| Compound | Symmetry | Method | Electron effective mass [electron masses] |
|---|---|---|---|
| Rb$_{2}$CaCeO$_{4}$ | P2/m, no. 10 | r2SCAN | 29.00 |
| tetragonal Rb$_{2}$TeI$_{6}$ | - | r2SCAN+rVV10 | 0.51 |
| Li2InRhO4 | P2/m | r2SCAN | 1.00 |
| MnFeF$_{4}$ | Pnc2, no. 30 | r2SCAN+U | 0.53 |